First-principles data

r²SCAN gives Y6MgSi2S14 in P3, trigonal a D_calc of 3.68 g/cc, an energy above the lowest-energy combination of other phases of -4 meV atom⁻¹ and an E_coh per atom of 5.28 eV/atom. In experiments on Y6MgSi2S14 (hexagonal, P63), the density is 3.745 g/cm³ (single crystal, calculated from X-ray cell).